r²SCAN+rVV10 gives initially bare HfN(100), after adsorbing 2.5 F per nm² (0.81 nm² cell) (remark: from a provisional projection) an avg. ICOHP (Hf–N back bonds, intact), before modification, surface Hf binding 1 added F of -4.08 eV and an ICOHP_avg,after of retained Hf–N back bonds for surface Hf coordinated by 1 added F of -3.59 eV.

r²SCAN+rVV10 predicts that the β-Si3N4(0001) surface with OH and NH densities of 6.0 and 6.0 per nm², after 4.0 HCl per nm² were adsorbed (1.50 nm² cell) (remark: a rebuilt layer, which a real surface needn't reach; from a provisional projection; the starting surface has a lower form) has an avg. ICOHP (Si–N back bonds, intact), before modification, surface Si binding 1 added Cl of -8.11 eV and an ICOHP_avg,after of retained Si–N back bonds for surface Si coordinated by 1 added Cl of -8.17 eV.